With r2SCAN+D3(BJ), we obtain for a neutral missing H atom in Ca5P3H (P63/mcm, No. 193) (36-atom host supercell, chemical potentials taken from the elemental phases) a defect formation energy of 1.33 eV.

With HSE06, we obtain for neutral antisite P on the Pt sublattice (site 3 of 3) in Pt8In2P (P4/mmm, No. 123) (33-atom host supercell, chemical potentials taken from the elemental phases) (remark: doubtful: it includes the strain energy of another functional's geometry) a defect formation energy of 1.57 eV.

With MACE-MPA-0 (machine-learned potential), we obtain for a neutral C vacancy (next to 5 Ti and 1 V) in Ti5VC3N3 (Pm) (24-atom cell, from the pure elements) a defect formation energy of 0.95 eV.

With HSE06, we obtain for a neutral Si vacancy (site 2 of 3) in Ca2CoPt3Si4 (P-4m2) (30-atom cell, from the pure elements) (remark: doubtful: it includes the strain energy of another functional's geometry) a defect formation energy of 1.03 eV.

Calculations on the neutral N interstitial in RhBi4 (C2/m, No. 12) (30-atom simulation cell, Rh-rich chemical potentials) with PET-OMAD-S (machine-learned potential) yield a defect formation energy of 2.14 eV.

With PBEsol, we obtain for neutral antisite In on the Bi sublattice (next to 8 Bi and 4 Ca) in Ca2InBi5 (I4/mmm, No. 139) (32-atom host supercell, chemical potentials taken from the elemental phases) (remark: doubtful) a defect formation energy of 0.00 eV.

With HSE06, we obtain for a neutral As-on-P antisite in AsP3 (R3) (36-atom cell, As-rich) (remark: doubtful: it includes the strain energy of another functional's geometry) a defect formation energy of 0.09 eV.

Calculations on a neutral missing La atom in LaNi4Zn2 (I4/mmm, No. 139) (28-atom host supercell, chemical potentials taken from the elemental phases) with MACE-MPA-0 (machine-learned potential) yield a defect formation energy of 3.57 eV.

Calculations on neutral antisite S on the Sn sublattice (next to 4 S and 2 Se) in TiSn3S6Se2 (C2, No. 5) (24-atom host supercell, chemical potentials taken from the elemental phases) with r2SCAN-L (remark: doubtful: it includes the strain energy of another functional's geometry) yield a defect formation energy of 2.33 eV.

With MS-PBEl, we obtain for the neutral N interstitial in Cu5Si2S7 (C2, No. 5) (28-atom host supercell, chemical potentials taken from the elemental phases) (remark: doubtful: it includes the strain energy of another functional's geometry) a defect formation energy of 2.28 eV.

With optB88-vdW, we obtain for a neutral Cu interstitial in ScIn2S4 (Imma) (28-atom cell, from the pure elements) (remark: doubtful: it includes the strain energy of another functional's geometry) a defect formation energy of 0.12 eV.

Calculations on a neutral Ca-on-Ga antisite (site 2 of 3) in Ca2Pt3InGa4 (P-4m2) (30-atom cell, from the pure elements) with r²SCAN yield a defect formation energy of 0.75 eV.

Calculations on a neutral Si vacancy (site 4 of 7) in PdNi7GeSi7 (Pm) (32-atom cell, from the pure elements) with rev-vdW-DF2 (remark: doubtful: it includes the strain energy of another functional's geometry) yield a defect formation energy of 1.48 eV.

Calculations on neutral antisite Zr on the Ti sublattice in ZrTiN2 (I41/amd, No. 141) (32-atom host supercell, chemical potentials taken from the elemental phases) with HSE06 (remark: doubtful: it includes the strain energy of another functional's geometry) yield a defect formation energy of -0.25 eV.

With r²SCAN, we obtain for a neutral missing S atom in shandite-type Co3Sn2S2 (28-atom host supercell, chemical potentials taken from the elemental phases) a defect formation energy of 2.38 eV.

With r²SCAN, we obtain for a neutral missing Ga atom (site 6 of 6) in Ga6As5Sb (P3m1, No. 156) (36-atom host supercell, chemical potentials taken from the elemental phases) (remark: doubtful) a defect formation energy of 3.51 eV.

With LDA, we obtain for the neutral F interstitial in Bi3SbSe3Te3 (Cm, No. 8) (30-atom host supercell, chemical potentials taken from the elemental phases) (remark: doubtful: it includes the strain energy of another functional's geometry) a defect formation energy of -2.01 eV.

With PBEsol, we obtain for a neutral Na-on-Rb antisite in RbNaSe (P4/nmm) (24-atom cell, from the pure elements) a defect formation energy of 0.56 eV.

With rev-vdW-DF2, we obtain for neutral antisite Ag on the Au sublattice (site 2 of 2) in Mg2Sc2Au2AgZn (P-4m2, No. 115) (32-atom host supercell, chemical potentials taken from the elemental phases) (remark: doubtful: it includes the strain energy of another functional's geometry) a defect formation energy of 1.08 eV.

With HSE06, we obtain for the neutral C interstitial in Mo2CrIr5 (Amm2, No. 38) (32-atom host supercell, chemical potentials taken from the elemental phases) (remark: doubtful: it includes the strain energy of another functional's geometry) a defect formation energy of 1.41 eV.

Calculations on a neutral Hf vacancy in HfTaSe (P4/nmm) (24-atom cell, from the pure elements) with optB88-vdW (remark: doubtful: it includes the strain energy of another functional's geometry) yield a defect formation energy of 2.33 eV.

With N12, we obtain for a neutral Hf vacancy in HfNb2AlC2 (P63/mmc) (48-atom cell, from the pure elements) (remark: doubtful: it includes the strain energy of another functional's geometry) a defect formation energy of 6.97 eV.

Calculations on neutral antisite Lu on the Al sublattice in LuAlSi (Cmcm, No. 63) (36-atom host supercell, chemical potentials taken from the elemental phases) with HSE06 (remark: doubtful: it includes the strain energy of another functional's geometry) yield a defect formation energy of 1.05 eV.

With TM, we obtain for a neutral missing Zn atom (site 3 of 3) in CsCdZn3As3 (Pmm2, No. 25) (32-atom host supercell, chemical potentials taken from the elemental phases) (remark: doubtful: it includes the strain energy of another functional's geometry) a defect formation energy of 1.23 eV.